Calculated properties

| formula | symmetry | case | functional | remark | result |
|---|---|---|---|---|---|
| reaction Ir(EtCp)(cod)* → Ir(cod)* + (EtCp)* on Ir(111) precovered with 5.6 CO per nm² | - | 1.61 nm² cell, cod: 1,5-cyclooctadiene | optB88-vdW//rev-vdW-DF2 | the same calculation in rev-vdW-DF2 missed its lab check on clean surfaces' barriers; the barrier may be too high, as the path starts above the reactants' lowest state; any barrier to entering the layer is left out; DFT didn't follow the whole path | energy of the activated complex relative to the reactant in the gas phase -0.29 eV |
| HfO2 | Pca21 | Zr on Hf's site next to interstitial O, charge -1, spin 1/2, about C1 symmetry, nucleus: Hf with 7 O at 2.05 to 2.22 Å, 2.07 Å from the atom with the most spin | PBEsol on HSE06 geometries | this charge is never the stable one; the electron may be partly the host's own; the isotropic part lacks core polarization | ¹⁷⁷Hf Fermi contact hyperfine interaction -8.01 MHz; axial part (A∥ − A_iso)/2 of the ¹⁷⁷Hf hyperfine tensor -0.34 MHz |
| interstitial H in non-crystalline Ga-Zn oxide of metal ratio Ga:Zn = 1:5 | - | sample #2, 150 atoms | HSE | a learned potential made the glass; the activation energy is too high, to judge by measurements | long-range diffusion barrier relative to the most stable site, q = +1 1.70 eV |
| the gas-phase ligand exchange BBr3 + SiCl4 → BBr2Cl + SiBrCl3 | - | - | ωB97M-V//ωB97X-D3(BJ) | not checked against measurements | heat of reaction ΔH at 298 K -4.4 kJ mol⁻¹; ΔG of reaction at 100 °C and 1 bar -12.1 kJ mol⁻¹; ΔG of reaction at 200 °C and 1 bar -14.1 kJ mol⁻¹; ΔG of reaction at 300 °C and 1 bar -16.1 kJ mol⁻¹; ΔG of reaction at 400 °C and 1 bar -18.1 kJ mol⁻¹ |